BaTiO₃ (100) (P4mm) with a K₃P (0001) (P6₃/mmc) overlayer | r2SCAN+rVV10 | ideal work of separation (W_sep) 1.11 J/m^2 | smallest cross-interface atomic separation 2.32 angstrom | interface dipole potential step ΔV -2.16 eV
ZrO₂ (110) (P2₁/c) with a V₂B₃ (111) (Cmcm) overlayer | r2SCAN+rVV10 (remark: this method failed a lab check: work of separation) | ideal work of separation (W_sep) 1.70 J/m^2